Calculated properties

compound & space group & system & method & remark & result \\
\hline
CuC$_{3}$NH$_{4}$I & P$\bar{1}$ & - & HSE06+D3 & - & calculated direct band gap 2.522 eV \\
Hf$_{3}$Ta$_{4}$NbC$_{8}$ & Cm & neutral Nb-on-Hf antisite defect (site 2 of 3), simulation box of 48 atoms & HISS & - & electronic DOS in a window of about ±0.4 eV centered on the Fermi energy 0.218 states/eV per atom \\
Ba$_{2}$CdAsP & Ima2 & - & PBEsol+D3(BJ) & doubtful: it includes the strain energy of another functional's geometry & heat of formation -0.95 eV atom⁻¹ \\
Sc3Ru2Co & P4/mmm & (101) surface, 11.9 Å film & vdW-DF3-opt1 & - & calculated energy band gap 0.00 eV \\
ordered Mg$_{0.5}$Zn$_{0.5}$Te & Pnma & neutral vacant Zn site, simulation box of 32 atoms & sX-LDA & doubtful: the moment doesn't fit the electron count, so bands are partly filled on this k-mesh & calculated largest spacing between adjacent energy levels near the Fermi level 1.977 eV; calculated HOMO-LUMO energy gap ΔE$_{HL}$ 0.000 eV; total magnetic moment per cell 1 μB; maximum local spin moment 0.549 μB \\
NbCuTe$_{2}$ (010) & P2$_{1}$/m & 5.7 Å slab & GGA-PBEsol & - & γ$_{surf}$ 0.65 J/m² \\
Cs$_{2}$RbGaF$_{6}$ & Fm$\bar{3}$m & O dopant on a F site, sublattice concentration 1/18 & GGA-PBEsol & - & energy of substitution 4.08 eV \\
orthorhombic KCNS (010) & - & 6.6 Å slab & revTPSS & - & ionisation energy 6.20 eV \\
Zr$_{4}$NbZn$_{3}$ & P4/mmm & Cr dopant on a Nb site, sublattice concentration 1/4 & MACE-MPA-0 (machine-learned potential) & - & energy of substitution 0.31 eV \\
CaZnOS & P6$_{3}$mc & - & HSE06 hybrid DFT & - & volume 17.5 Å³ per atom \\
ordered TaMoSe$_{2.5}$Te$_{1.5}$ & P3m1 & - & r2SCAN+rVV10 & - & unit-cell parameter a 3.465 angstrom; c 26.92 angstrom \\
Ag$_{3}$SiTe$_{4}$ & Pmn2$_{1}$ & neutral vacant Te site (site 2 of 3), 32-atom supercell, elemental reference states & SOGGA & doubtful: it includes the strain energy of another functional's geometry & E$_{form}$ 1.36 eV \\
ScTi2VO6 & R3 & neutral Ti interstitial, 40-atom cell, from the pure elements & DFT-LDA & doubtful: it includes the strain energy of another functional's geometry & E$_{form}$ -0.30 eV \\
Mg$_{2}$Cd$_{3}$ZnS$_{6}$ & P3m1 & Ag dopant on a Cd site (site 1 of 3), sublattice concentration 1/12 & GGA-PBEsol & - & energy of substitution 1.98 eV \\
fct CoPt & - & - & r2SCAN meta-GGA & doubtful & ΔH$_{mix}$ from the Fm$\bar{3}$m end members Co and Pt -142.1 meV/atom \\
Hf$_{3}$Zr$_{3}$CN$_{5}$ & Pmm2 & - & OFR2 & - & electronic DOS in a window of about ±0.4 eV centered on the Fermi energy 0.276 states/eV per atom \\